First-principles data

Task: estimate the r²SCAN+rVV10 on r²SCAN geometries result for brittle cleavage along a (111) sheet of Zn solutes occupying Si lattice sites in elemental silicon in Fd$\bar{3}$m (1.95 Zn per nm² or 1 per 4 primitive cells of the plane, neutral cell, cut between atomic planes 2.36 Å apart) (remark: not checked against measurements; may depend on the slab's thickness; less certain, as the guest may lift the face's reconstruction).
Answer: change in the relaxed work of separation per Zn atom (its segregation energy from the crystal to the new surface, negative if it embrittles) -1.68 eV, relative change in the relaxed work of separation (from the pure crystal's) -15.9 % and relaxed work of separation (both faces together) 2.78 J/m²

Task: estimate the PBEsol on rescaled r²SCAN geometries result for brittle cleavage along a (111) sheet of Zn solutes occupying Cu lattice sites in copper in Fm$\bar{3}$m (4.52 Zn per nm² or 1 per 4 primitive cells of the plane, neutral cell, cut between atomic planes 2.06 Å apart) (remark: the same calculation in r2SCAN missed its lab check).
Answer: change in the relaxed work of separation per Zn atom (its segregation energy from the crystal to the new surface, negative if it embrittles) -0.28 eV and relative change in the relaxed work of separation (from the pure crystal's) -6.1 %